DFT results

We ran r²SCAN+rVV10 on Ca₂Cs₃S₆U (C2/m) and found that its electrons per atom (filled shells, Cs 5p) is 6.0, its band centre from the valence band top (filled shells, Cs 5p) is -8.41 eV, its electrons per atom (filled shells, U 6d) is 2.7, its electrons per atom (filled shells, U 5f) is 2.8, its band centre from the valence band top (filled shells, U 5f) is -0.82 eV and its electrons per atom (filled shells, S 3p) is 5.0.